DFT results

We ran LDA on r2SCAN+rVV10 geometries on free-standing rs-MgO(110) (bulk space group Fm-3m, thickness of 10 cation layers) (at -2% biaxial strain, bare) (remark: not checked against measurements) and found that its surface energy per unit area (mean of both faces, relative to the equally strained crystal) is 2.60 J/m^2, its energy relative to the bulk rock salt (Fm-3m) phase without strain is 394.3 meV per cation, its energy of the equally strained crystal that it was cut from relative to the bulk rock salt (Fm-3m) phase without strain is 7.7 meV per cation and its absolute vacuum-level difference between the two surfaces is 0.00 eV.